Calculated properties

| Compound | Space group | System | Method | Remark | Result |
|---|---|---|---|---|---|
| Ta$_{2}$N (ditantalum nitride) | P-3m1 | free-standing (0001) slab, 0.98 nm thick,, slab of 6 atomic planes cleaved to leave Ta 1.26 Å above the underlying N plane on each face, conduction along [11-20] at 300 K | PBEsol on rescaled r2SCAN geometries | not checked against measurements | ballistic conductance per unit width G/W 8.51 G₀/nm; area-specific ballistic conductance G$_{bal}$/A 0.677 ×10¹⁵ S/m²; Sharvin conductance per unit area relative to the bulk value 0.978; conductivity relative to bulk at the same constant relaxation time 0.749 |
| amorphous In-Ga-Zn oxide (In:Ga:Zn = 2:1:1) | - | O atom (neighbours Ga at 1.88 Å (which has 5 O), Zn at 2.08 Å (4 O), Zn at 2.10 Å (5 O), In at 2.15 Å (5 O)), defect-free, quenched sample 7, 1 eV broadening, energy scale calibrated to ZnO's measured peak | LAK with a full core hole on r2SCAN geometries | such values missed their lab check; a learned potential made the glass | rising-edge energy at 0.25 Mb in the O K-edge absorption spectrum 531.93 eV; O K-edge XAS centroid (528–548 eV) 538.79 eV; oxygen K-edge absorption peak energy (1st of 3 peaks) 534.0 eV; position of the 2nd of 3 oxygen K-edge absorption peaks 537.6 eV; O K-edge XANES peak position (peak 3 of 3) 543.6 eV |